Simulation summary

With PBEsol, we obtain for a manganese-on-iron substitution (next to 8 Co and 4 Fe) in Fe$_2$CoNi in P4/mmm (16.7% Mn) an average DOS within approximately ±0.4 eV of the Fermi level of 1.168 states/eV per atom, a spin polarization near the Fermi level of -1.78 %, a net spin magnetic moment per cell of 15.67 μ_B and a maximum site-projected spin moment of 2.517 μ_B.

Calculations on a niobium-on-tantalum substitution (site 1 of 2) in ordered TaW$_{0.5}$Mo$_{0.5}$Si$_4$ in Cmm2 (25% Nb) with r2SCAN yield an average DOS within approximately ±0.4 eV of the Fermi level of 0.231 states/eV per atom.

With r2SCAN, we obtain for MoSiC$_2$ in R3m (remark: doubtful: the average over energy may be far from the value at the Fermi level itself, and can even change the other way) an average DOS within approximately ±0.4 eV of the Fermi level of 0.443 states/eV per atom.

With PBE, we obtain for a gallium-on-aluminum substitution in B2 nickel monoaluminide (1 in 16) an average DOS within approximately ±0.4 eV of the Fermi level of 0.437 states/eV per atom.

Calculations on an aluminum-on-germanium substitution (site 6 of 6) in ordered Sn$_{0.4}$Ge$_{0.6}$ in Cm (1 in 18) with LDA yield an average DOS within approximately ±0.4 eV of the Fermi level of 0.127 states/eV per atom.

Calculations on a copper-on-nickel substitution in yttrium nickel borocarbide in I4/mmm (10% Cu) with PBEsol yield an average DOS within approximately ±0.4 eV of the Fermi level of 0.416 states/eV per atom.

With WC, we obtain for orthorhombic nickel monogermanide (010) (6.9 Å film) an average DOS within approximately ±0.4 eV of the Fermi level of 0.518 states/eV per atom.

Calculations on Heusler Ni$_2$MnSn in Fm$\bar{3}$m with PBE yield an average DOS within approximately ±0.4 eV of the Fermi level of 0.661 states/eV per atom, a spin polarization near the Fermi level of -29.35 % and a maximum site-projected spin moment of 3.586 μ_B.

With PBEsol, we obtain for a chlorine-on-boron substitution in MgBC in P$\bar{6}$m2 (8.33% Cl) an average DOS within approximately ±0.4 eV of the Fermi level of 0.150 states/eV per atom.

Calculations on ordered Al$_{0.75}$In$_{0.25}$ in R$\bar{3}$m (under -1.5% of biaxial strain in the (111) plane) with PBE yield an average DOS within approximately ±0.4 eV of the Fermi level of 0.446 states/eV per atom.

Calculations on ZrWTe$_8$ in P422 with SCAN yield an average DOS within approximately ±0.4 eV of the Fermi level of 0.300 states/eV per atom.

With PBE, we obtain for RuNiSnSi in Pmn21 an average DOS within approximately ±0.4 eV of the Fermi level of 0.460 states/eV per atom, a polycrystalline shear modulus in the Voigt-Reuss-Hill approximation of 59.74 GPa, a Hill-averaged Young's modulus of 156.9 GPa and a largest normal-mode wavenumber at the simulation cell's Brillouin-zone center of 397.2 cm-1.

Calculations on a neutral missing tungsten atom in a sheet of NbWS$_2$Se$_2$ (36-atom cell) with r2SCAN yield an average DOS within approximately ±0.4 eV of the Fermi level of 0.486 states/eV per atom.

With r2SCAN, we obtain for an aluminum-on-silicon substitution (site 2 of 2) in hR6-calcium disilicide (1 in 16) an average DOS within approximately ±0.4 eV of the Fermi level of 0.178 states/eV per atom.

With PBEsol, we obtain for a selenium-on-boron substitution (site 2 of 4) in ordered W$_{0.5}$Mo$_{0.5}$B$_2$ in R3m (1 in 16) an average DOS within approximately ±0.4 eV of the Fermi level of 0.254 states/eV per atom.

With PBE, we obtain for Ga$_5$AlAs$_3$Sb$_3$ in R3 an average DOS within approximately ±0.4 eV of the Fermi level of 0.036 states/eV per atom.